Simulation summary

PBEsol+DMFT run on Co4 Hf5 Mo1 (#123) finished: maximum long-time d-shell magnetic moment in the paramagnetic phase = 0.524 μB, max. instantaneous d moment = 1.746 μB, effective mass enhancement = 1.653